Calculated properties

reaction RuCp2* → Ru(Cp)* + (Cp)* on Ru(0001) precovered with 5.0 O per nm², slab area 1.59 × 10⁻¹⁴ cm² per cell | rev-vdW-DF2 (remark: DFT didn't follow the whole path) | length of the breaking Ru-C bond in the transition state 2.27 Å | imaginary frequency of the transition state (magnitude, rigid slab) 44 1/cm | net adsorbate charge at the transition state from Bader analysis 0.11 e | ZPE correction to Ea,fwd -0.12 eV